Within r²SCAN, an O atom (bonded to 2 In, 1 Ga and 1 Zn at 1.85 to 2.27 Å) in a-InGaZnO4 (cooling rate 270 K/ps) (pristine, quenched model 3) (remark: such values missed their lab check; a learned potential made the glass) is found to have a ¹⁷O C_Q of -2.15 MHz and an EFG asymmetry parameter η of 0.07.